| Compound | Space group | Method | Remark | Electron effective mass [m₀] |
|---|---|---|---|---|
| ScSbSe₃ | P2₁/m | DFT-PBEsol | - | 0.58 |
| IrCdRbBr₅Cl | P1 | DFT-PBEsol | doubtful | 2.22 |
| TlInK₂I₆ | R3 | DFT-PBEsol | - | 0.49 |
| AsSb3STe5 | R3m | r2SCAN+rVV10 | - | 0.13 |